Calculated properties

crystal & symmetry & case & theory & result & measured \\
\hline
magnesium germanium diphosphide (MgGeP$_{2}$) & I$\bar{4}$2d, no. 122 & +1.6% [001] uniaxial strain & LDA & theoretical E$_{g}$ 1.37 eV & unstrained MgGeP2 (sphalerite, F-43m): band gap 2.0 eV \\
Sb$_{2}$O$_{2}$Se & I4/mmm, no. 139 & - & r2SCAN & mass density 6.943 g/cm³; average distance from each atom to its closest neighbor 2.439 angstrom; lattice constant a 3.783 angstrom; lattice parameter c 11.85 angstrom; average nearest-neighbor distance at the 4-coordinate Sb site 2.251 angstrom & - \\